{"formula": "Ti2As", "sg": "I4/mmm", "case": "(001) surface, 21.1 Å film", "xc": "GGA-PBEsol", "DOS within ~0.2 eV of EF [states/eV per atom]": 0.914}